| compound | symmetry | system | functional | result | measured |
|---|---|---|---|---|---|
| La1 Lu1 Sb2 | P4/mmm | - | r2SCAN | bulk modulus 59 GPa | - |
| Ca2In6Cd | P-3m1 | - | HSE06 | calculated electronic band gap 0.0 eV | - |
| Au1 In5 Sc1 | P4/mmm | uniaxially strained by -3% along [001], zero transverse strain | LDA | mean density of states in a window of roughly ±0.2 eV centred on EF 0.450 states/eV per atom | - |
| CoFe | C2/m | - | rMS-RPBEl | calculated electronic band gap 0.0 eV | CoFe (phase not stated): band gap = 0 eV (metallic, no gap) |
| Ba1 H5 Rh1 Sr1 | Imm2 | +1.2% strain applied along the [100] axis | SevenNet-l3i5 (machine-learned potential) | average volume per atom 15 Å^3/atom | - |
| cotunnite (PbCl2) | - | sheared by +2.25% between the [010] and [100] axes | r2SCAN | hole effective mass (harmonic mean over directions) 1.847 m_0; E_strained − E_unstrained 0.963 meV/atom; shear stress component 0.513 GPa | - |
| Ag2 Hf1 O6 Se1 | R3 | in the unit cell of Ag2HfTeO6 | HSE06 | calculated electronic band gap 1.9 eV | - |
| Co2 Ni1 Pd1 | P4/nmm | - | HISS | magnetization M 1.3 μB per atom | - |
| In4 Mg1 O8 Zn1 | Amm2 | - | mBJ | average electron effective mass 0.29 m_0 | - |
| CoBi2O6 | P-31m | - | LAK | magnetization M 0.3 μB per atom | - |
| rutile SnO2 | - | +0.8% strain applied along the [110] axis | HSE06 | calculated electronic band gap 2.9 eV | unstrained SnO2 (P42/mnm): band gap = 3.62 eV (300 K) |
| As1 F6 Rb1 Tl2 | Fm-3m | - | r2SCAN | hole effective mass (harmonic mean over directions) 1.567 m_0; median optical transition energy 8.024 eV | - |